Na2Sn(C2O4)2 (C2/c); r²SCAN; total magnetic moment per atom 0.00 μB per atom
Cu₂TiSe₃ (C2/m); HSE; mean atomic volume 19.7 A^3/atom
DyFe2B2 (Fddd); r²SCAN; mean atomic volume 12.2 A^3/atom
ordered ZnGeSb₀.₅As₁.₅ (C2); r²SCAN; lattice thermal conductivity κ_a at 300 K from r2SCAN BTE calculations 15.30 W/(m K); lattice thermal conductivity along the b axis at 300 K (BTE, r2SCAN) 13.75 W/(m K); κ_L,c(300 K) from DFT (r2SCAN) + phonon BTE 15.91 W/(m K); phonon mean-free-path at a normalised accumulated thermal conductivity of 0.5 at 300 K (Peierls–Boltzmann equation, r²SCAN) 186.9 nm; directionally averaged lattice thermal conductivity κ_l at 300 K for a monoisotopic composition (Peierls–Boltzmann equation, r2SCAN) 15.42 W/(m K); τ_4ph⁻¹/τ_tot⁻¹ for heat-carrying modes (r2SCAN-BTE, T = 300 K) 8.8 %
Ba₃Au₈ (C2/m); r²SCAN; formation enthalpy -0.68 eV atom⁻¹
Zr5Al3N (P63/mcm), wavelength: 920, thickness: 10; r²SCAN, for the best-conducting or the mean polarisation (remark: above a zero of ε1 at 1.12 eV that is too damped to count); E_pl of the lowest plasmon mode (best-conducting or average polarization) 16.05 eV
Ca₅CuPb₃ (11-22) surface (P6₃/mcm); GGA-PBEsol; vacuum work function 3.15 eV
BaSn₃O₄ (P-62c); DD-RSH-CAM with spin-orbit coupling; calculated band-gap energy 2.97 eV
Mn7GeN2 (P4/mmm); r²SCAN; bulk modulus 108 GPa
FeVO4 (Cmcm); r²SCAN+U; mass per unit volume 3.96 g/cm3; energy relative to competing phases 4 meV atom⁻¹ [expt.: FeVO4 (phase not stated): density 3.65 g/cm³ (crystalline phase)]
TaMo2O6 (P42/mnm); r²SCAN+rVV10; mass per unit volume 7.55 g/cm3; energy relative to competing phases 58 meV atom⁻¹; cohesive energy of the solid 6.58 eV atom⁻¹; density of states at the Fermi energy 0.05 per eV per atom
Na8Sr (I4/mmm); r²SCAN; mean atomic volume 40.3 A^3/atom
Y₃ScO₆ (R3), temperature: 600, bands: hse06, carriers: holes, doping: 19; r²SCAN's bands fitted to HSE06's (with spin-orbit coupling); band gap used in the calculation (HSE06 with spin-orbit coupling) 6.20 eV
CdAlBiTe (R3m), temperature: 300, mass of: Bi, mass: 53.0; Boltzmann equation in the hybrid HSE06, with Bi's mass set to 53; orientationally averaged κ_ph at T = 300 K from the BTE with HSE06 force constants and an artificial mass for one element 7.37 W/(m K); maximum directional κ_lat at T = 300 K from the phonon BTE with HSE06 force constants and an artificial mass for one element 7.76 W/(m K); lowest directional κ_L at 300 K from the HSE06 phonon Boltzmann transport equation with one element's mass modified 6.58 W/(m K); HSE06 BTE anisotropy factor of κ_lat (max/min over directions) at T = 300 K with the mass of one atomic species changed 1.18; mean lattice thermal conductivity κ_l at 300 K from HSE06 Boltzmann transport, with all elements monoisotopic and one assigned a different mass 7.51 W/(m K); average phonon linewidth-to-frequency ratio at 300 K from the HSE06 Boltzmann transport equation with the mass of one element altered 0.98 %
praseodymium monosilicide (Pnma); r²SCAN; bulk modulus 79 GPa
CsMn₂V₂O₇Cl (Pma2); r²SCAN+U; elastic shear modulus 18 GPa; modulus of elasticity 47 GPa